| Formula | Symmetry | Method | Remark | Wavenumber of the lowest-lying optical phonon at the Brillouin zone centre (negative if imaginary) [cm^-1] |
|---|---|---|---|---|
| Sr$_3$Ca$_4$Zn | P4/mmm | PET-MAD-S 1.6 (machine-learned potential) | - | 34.90 |
| Co$_2$In$_3$ | P$\bar{3}$m1 | DFT (PBEsol) | - | 114.7 |
| MgZrSb$_2$ | P$\bar{3}$m1 | PET-OMat-S (machine-learned potential) | - | 113.2 |
| Cd4ZnS4Te | Imm2 | Stillinger-Weber (force field) | - | 48.17 |
| Ni$_6$GeTe$_2$ | I4mm | r2SCAN meta-GGA | - | 74.84 |
| Ca2MgSe3 | Immm | DFT (PBEsol) | - | 91.30 |
| RuRh$_2$Co | R$\bar{3}$m | r2SCAN meta-GGA | - | 74.57 |
| Fe$_5$Pt$_3$Pd$_2$ | P4/mmm | DFT (PBEsol) | - | 47.19 |
| FeCo$_2$Pt | P4mm | PET-OMat-S (machine-learned potential) | - | 99.85 |
| Y5Pd4Ga | P4/mmm | PET-OMat-S (machine-learned potential) | - | 37.94 |
| MgY2Ag | P4/mmm | PET-OMat-S (machine-learned potential) | - | 84.88 |
| Cu$_5$Al$_2$ | R$\bar{3}$m | EAM (force field) | - | 55.00 |
| Sr$_3$Ni$_3$Ga$_4$ | R3m | PET-OMat-S (machine-learned potential) | - | 68.56 |
| Ru$_2$O$_5$ | C2/m | MACE-MPA-0 (machine-learned potential) | - | 133.8 |
| Ti$_5$Ru$_6$Al | Immm | PET-OMat-S (machine-learned potential) | - | 133.7 |
| Sc2PdAg | Fm-3m | AM05 | - | 85.13 |
| Rh$_3$NiAl$_6$ | P3m1 | PET-OMat-S (machine-learned potential) | - | 79.93 |
| Sc4Co2Au | R-3m | DFT (PBEsol) | - | 110.1 |
| CsRbO | R3m | r2SCAN meta-GGA | doubtful: it relaxed to a cell whose proportions differ from the given one's by over 8% | 66.91 |
| Pd$_6$Ag$_5$Bi | Cmmm | PET-OMat-S (machine-learned potential) | - | 66.29 |
| In$_2$Ga$_2$S$_3$Se$_3$ | C2 | DFT (PBEsol) | - | 50.04 |
| Hf$_5$Bi$_4$ | I4/m | DFT (PBEsol) | - | 33.29 |
| Hf$_6$MnZn$_5$ | Immm | SevenNet-l3i5 (machine-learned potential) | - | 46.66 |
| BaSn2O3 | Imma | SevenNet-l3i5 (machine-learned potential) | doubtful: it relaxed to a cell whose proportions differ from the given one's by over 8% | 47.45 |
| ZrWO$_4$ | I4$_1$/amd | PET-OMAD-S (machine-learned potential) | - | 62.26 |
| Fe$_3$Co$_5$ | P3m1 | PET-OMat-S (machine-learned potential) | - | 54.71 |
| NbRu$_3$Ge$_2$ | P4/mmm | DFT (PBEsol) | - | 87.38 |
| VWFe2 | P4/mmm | PET-OMat-S (machine-learned potential) | - | 129.8 |
| Y$_3$Co$_2$Ni | P4/mmm | DFT (PBEsol) | - | 70.17 |
| Co$_4$Pt | I4/m | DFT (PBEsol) | - | 156.9 |
| Hf$_4$NiGe | I422 | PET-OMat-S (machine-learned potential) | - | 65.11 |
| Ti$_4$NbGa$_3$ | I4/mmm | DFT (PBEsol) | - | 124.2 |